Simulation summary

Task: estimate the r²SCAN result for cerium-doped tetragonal-phase ZrO2 (P42/nmc), doping level 6.25% of cation sites (film constrained in plane to the (111) net of the polar phase, biaxially strained by -3%, own lowest-energy orientation, alloy modeled by one Zr30Ce2O64 SQS) (remark: the same calculation in r2SCAN+rVV10 missed its lab check; the tetragonal cell is distorted, and is tetragonal only on average).
Answer: mean static permittivity (at fixed strain) 26.1, static permittivity normal to the film (at fixed strain, with its fourfold axis at about 55° to the film's normal) 19.2, lowest principal static permittivity (at fixed strain) 16.2, middle principal static permittivity (at fixed strain) 22.6 and highest principal static permittivity (at fixed strain) 39.6

Q: What does r2SCAN+rVV10 give for a surface Si atom (bonded to 4 N; 3.6 Å below the adsorbate-free surface's top heavy atom) beside intact adsorbed ZrCp(NMe2)3 on Si3N4 (amorphous, 4.3 NH2 + 4.3 NH per nm²) (coverage 0.86 × 10¹⁴ cm⁻²) (remark: one small patch, and a learned potential made the glass; the surface is metastable, as it has a lower form; partly dissociated, with a bond stretched by over 18%; a bond of the surface opens)?
A: The shortest bond length Si-N is 1.73 Å and the longest bond length Si-N is 1.78 Å.

Q: What does r2SCAN-D4//ωB97X-D3(BJ) give for the gas-phase dissociative ionization e⁻ + Mg(OH)(OtBu) → Mg(OtBu)⁺ (rearranged) + OH + 2 e⁻ (remark: not checked against measurements)?
A: The thermochemical threshold energy at 0 K is 11.52 eV.

Task: estimate the transition-state theory on rev-vdW-DF2//r2SCAN+rVV10 result for the reaction O-H* + Hf(NMe2)4 → O-Hf(NMe2)3* + HNMe2 (Hf(NMe2)4 = tetrakis(dimethylamido)hafnium) at a full inhibitor layer of butanethiol (bound by BuSH + OH* → C4H9S* + H2O; 3.3 per nm²) on amorphous HfO2 surface bearing 6.7 OH groups per nm² (at a gas pressure of 10 Pa, in a 1.19 nm² simulation cell) (remark: not checked against measurements; no saddle was found; one patch of a glass that a learned potential made; the products lie above the transition state; with estimated vibrations).
Answer: log10 of the reaction probability per collision (250 °C) -9.6

Q: What does B2GP-PLYP-D3(BJ)//ωB97X-D3(BJ) give for gaseous Cu(O2CH)2⁺ (singlet, cation of: bis(formato)copper)?
A: The electronic energy of the triplet relative to the singlet is 1.08 eV.

Q: What does HSE06 on r2SCAN geometries give for an O atom (bonded to 3 In and 1 Zn; to 3 In without the defect; 2.57 Å from the defect) at interstitial H (charge -1; as H on metal; nearest metals In at 1.8 Å, In at 2.0 Å, In at 2.9 Å, In at 2.9 Å and In at 3.0 Å) in amorphous ternary oxide containing indium and zinc in a mole ratio of 1 to 1 (remark: such values missed their lab check; a learned potential made the glass; usually not the lowest form at this charge)?
A: The quadrupole coupling C_Q of ¹⁷O is 2.32 MHz.

Task: estimate the transition-state theory on optB88-vdW//r2SCAN+rVV10 result for the reaction HfCp(NMe2)3 → Hf(C5H5)(NMe2)2* + NMe2* (HfCp(NMe2)3 = (cyclopentadienyl)tris(dimethylamido)hafnium) on Mo(110) (clean surface) (at a gas pressure of 10 Pa, in a 1.12 nm² simulation cell) (remark: r2SCAN+rVV10 missed its lab check on sticking probabilities; crowded by its periodic images; with estimated vibrations).
Answer: log10 of the rate constant of the reaction from the adsorbed state in s⁻¹ (250 °C) 7.2

Task: estimate the r2SCAN+rVV10 result for the reaction C6H5FN* + H* → FC6H4NH2 at a full inhibitor layer of FC6H4NH2 (bound by FC6H4NH2 + OH* → C6H5NF* + H2O; 3.6 per nm²) on amorphous Al2O3 surface bearing 7.2 OH groups per nm² (surface cell area 1.11 nm²) (remark: one patch of a glass that a learned potential made; the slab has a lower form).
Answer: Bader charge of the reacting O atom at the transition state -1.58 e, Bader charge of the reacting Al atom at the transition state 2.58 e, Bader charge of the reacting H atom at the transition state 0.57 e and Bader charge of the reacting N atom at the transition state -1.36 e

Task: estimate the r²SCAN result for an O vacancy holding one H (charge 0; as H on metal; the missing O was bonded to 1 Ga and 2 Zn; nearest metals Ga at 1.8 Å, Zn at 1.9 Å, Zn at 2.1 Å, Zn at 2.8 Å and Zn at 3.8 Å) in reduced-density amorphous InGaZnO4 (ρ = 5.24 g cm⁻³) (remark: not checked against measurements; a learned potential made the glass; it may ionize in a larger cell; this form is never the stable one in HSE06).
Answer: standard deviation of the whole ESR pattern from In, Ga and H hyperfine splittings 54.8 mT, standard deviation of the whole ESR pattern from In, Ga and H hyperfine splittings (without the nucleus that adds most) 12.0 mT and participation ratio of the spin (as a share of a cell of about 170 atoms) 0.049

Task: estimate the r2SCAN+rVV10 result for polar orthorhombic (Pca21) Hf0.5Zr0.5O2 with Sc on 6.25% of the cation sites and compensating vacancies on 1.56% of the O sites (film constrained in plane to the (111) net of the polar phase, biaxially strained by -3%, own lowest-energy orientation, alloy modeled by one Hf15Zr15Sc2O63 SQS) (remark: not checked against measurements).
Answer: energy relative to the polar Pca21 film -1.5 meV per formula unit

Q: What does r2SCAN+rVV10 give for a surface Co atom (bonded to H and 7 Si; 0.6 Å below the adsorbate-free surface's top heavy atom) beside reacted SiH(NMe2)3 (split into C6H18N3Si (on Co and Si) and H (on Co)) on uncovered (111) face of CoSi2 with a terminal silicon–cobalt–silicon trilayer (coverage 0.91 × 10¹⁴ cm⁻²) (remark: other products may be lower)?
A: The bond length Co-H is 1.57 Å, the shortest bond length Co-Si is 2.26 Å and the longest bond length Co-Si is 2.36 Å.

Task: estimate the ωB97M-V/SMD//B3LYP-D4 with 12 explicit outer waters result for aqueous C6H8O7 (singlet, protonated at alcohol O and carboxyl O ×3; ligand, in any protonation state: citrate).
Answer: mean total intrinsic atomic orbital charge on the outer waters 0.14 e

Measurements on Si (Fd-3m) find a defect level above the valence band of 0.28 eV (for Mo, donor, interstitial, activation energy) and a defect level above the valence band of 0.28 eV (for Mo, donor, interstitial).
Task: estimate the r2SCAN with HSE06 band edges result for molybdenum at an interstitial site (Mo(i)) in Si (remark: a lower state may be missing; less sure for a partly filled d or f shell).
Answer: transition level above valence band (+1/0) 0.37 eV and transition level below conduction band (+1/0) 0.77 eV

Q: What does rev-vdW-DF2//r2SCAN+rVV10 give for the reaction O(g) → O(surface) on Rh(100) slab, initially bare, with O surface coverage of 20.9 atoms per square nanometre (1.15 nm² supercell) (remark: r2SCAN+rVV10 missed its lab check; a rebuilt layer, which a real surface needn't reach; its electronic state is in doubt; r2SCAN+rVV10's magnetism here may be an artefact; this coverage is unstable against its neighbours, or a lower structure was missed)?
A: The mean reaction energy (from zero up to this coverage) is -4.51 eV.

Task: estimate the r²SCAN result for silver on the zinc site (Ag(Zn)) in ZnO (in the q = -1 charge state) (remark: such values missed their lab check, which had only other elements).
Answer: initial-state Zn 2p binding-energy shift from the perfect crystal (one atom 3.2 Å from the defect's centre, the lower in value of 2 sorts there) -0.50 eV, initial-state Zn 2p binding-energy shift from the perfect crystal (mean over 3 atoms 3.2 Å from the defect's centre, the higher in value of 2 sorts there) -0.44 eV and initial-state Zn 2p binding-energy shift from the perfect crystal (mean over 8 atoms 3.3 Å from the defect's centre) -0.49 eV

Q: What does r2SCAN+rVV10 give for the reaction H* + H* → H2(g) (recombinative desorption; both atoms leave one Si atom) with both atoms from the first of two neighbouring top atoms that aren't dimerised (SiH-H and SiH-H) on H-covered Ge(001)-2×1, with its top layer of Si (2.56 nm² supercell)?
A: The zero-point correction to the reaction energy (to the separated products) is -0.15 eV.